Calculated properties

A neutral Sb-on-As antisite in tetragonal Al2AsSb in P-4m2 (32-atom host supercell) was studied in PBE, where its average outward displacement of the defect's nearest neighbors equals 0.136 Å and its maximum displacement of a host atom from its unrelaxed position equals 0.149 Å.
Within SevenNet-0 (machine-learned potential), a neutral Cu interstitial defect in trigonal AlInN2 in P3m1 (36-atom supercell, elemental reference states) is found to have an E_form of 3.16 eV.